Ir(111) on InBO<sub>3</sub>(10-11)
functional: r²SCAN+rVV10 with HSE06 band edges
remark: this method failed a lab check: a barrier's change between two metals on one substrate
Schottky barrier to the conduction band: 1.57 eV
Schottky barrier to the valence band: 3.18 eV

Cu<sub>6</sub>Sn<sub>5</sub>(001) on Sr<sub>3</sub>SiO<sub>5</sub>(100)
functional: r²SCAN+rVV10 with HSE06 band edges
remark: this method failed a lab check: a barrier's change between two metals on one substrate
Schottky barrier to the conduction band: 3.15 eV
Schottky barrier to the valence band: 2.47 eV